With DFT-r2SCAN, we obtain for an added C atom in cubic platinum dialuminide (Fm-3m, #225) (having taken the site of one Pt, which it pushed off) (remark: another form has nearly the same energy) a distance from the C defect atom to the nearest Pt site of the perfect lattice of 0.65 Å.